* MgBr2/MgPSe3 van der Waals heterostructure: r2SCAN+rVV10 with HSE06 band edges (remark: this method failed a lab check: barrier for holes) hole barrier from the lower sheet into the upper 1.48 eV
* antimonene/In2Se3-tet van der Waals heterostructure: r2SCAN+rVV10 with HSE06 band edges (remark: this method failed a lab check: barrier for holes) hole barrier from the lower sheet into the upper -0.553 eV
* SnS/GeBi2Te4 van der Waals heterostructure: r2SCAN+rVV10 with HSE06 band edges (remark: this method failed a lab check: barrier for holes) hole barrier from the lower sheet into the upper -0.179 eV
* MgCl2/MoTe2 van der Waals heterostructure: r2SCAN+rVV10 with HSE06 band edges (remark: this method failed a lab check: barrier for holes) hole barrier from the lower sheet into the upper 4.18 eV
* phosphorene/MoTeSe van der Waals heterostructure: r2SCAN+rVV10 with HSE06 band edges (remark: this method failed a lab check: barrier for holes) hole barrier from the lower sheet into the upper -0.403 eV
* ZrNCl on GeS: r2SCAN+rVV10 with HSE06 band edges (remark: this method failed a lab check: barrier for holes) hole barrier from the lower sheet into the upper 1.93 eV
* HfNCl/WS2 van der Waals heterostructure: r2SCAN+rVV10 with HSE06 band edges (remark: this method failed a lab check: barrier for holes) hole barrier from the lower sheet into the upper 1.62 eV
* SnS/PdSe2 van der Waals heterostructure: r2SCAN+rVV10 with HSE06 band edges (remark: this method failed a lab check: barrier for holes) hole barrier from the lower sheet into the upper -0.681 eV
* PtSe2/WSi2N4 van der Waals heterostructure: r2SCAN+rVV10 with HSE06 band edges (remark: this method failed a lab check: barrier for holes) hole barrier from the lower sheet into the upper 0.126 eV
* Bi2Te2Se/PtSSe van der Waals heterostructure: r2SCAN+rVV10 with HSE06 band edges (remark: this method failed a lab check: barrier for holes) hole barrier from the lower sheet into the upper -0.307 eV
* ZrS2/ZrSeS van der Waals heterostructure: r2SCAN+rVV10 with HSE06 band edges (remark: this method failed a lab check: barrier for holes) hole barrier from the lower sheet into the upper 0.742 eV
* MoTe2/PtTeS van der Waals heterostructure: r2SCAN+rVV10 with HSE06 band edges (remark: unreliable, as it has next to no gap; this method failed a lab check: barrier for holes) hole barrier from the lower sheet into the upper -1.02 eV
* PtSSe/PbI2 van der Waals heterostructure: r2SCAN+rVV10 with HSE06 band edges (remark: this method failed a lab check: barrier for holes) hole barrier from the lower sheet into the upper -0.790 eV
* ZrSe2/Mo0.5W0.5S2 van der Waals heterostructure: r2SCAN+rVV10 with HSE06 band edges (remark: this method failed a lab check: barrier for holes) hole barrier from the lower sheet into the upper -0.0796 eV
* Mo0.75W0.25Se2 on HfSe2: r2SCAN+rVV10 with HSE06 band edges (remark: this method failed a lab check: barrier for holes) hole barrier from the lower sheet into the upper -0.318 eV
* LaOBr on PtSe2: r2SCAN+rVV10 with HSE06 band edges (remark: this method failed a lab check: barrier for holes) hole barrier from the lower sheet into the upper 2.08 eV